Computed values

Q: What does r2SCAN give for the (11-24) surface plane of Cr₂TeSe in P-6m2?
A: The work function is 4.2 eV.

Q: What does r2SCAN give for Ga₃NiO₃ in P321?
A: The density is 6.76 g/cm³, the energy above competing phases is 105 meV/atom, the cohesive energy is 4.60 eV/atom and the states at Fermi level is 0.11 per eV per atom.

Q: What does r2SCAN give for Mn₄C in Pm-3m?
A: The net moment is 1.1 μB per atom.

Task: estimate the r²SCAN+rVV10 result for PdHgTl₄Se₄ in I-4.
Answer: net moment 0.0 μB per atom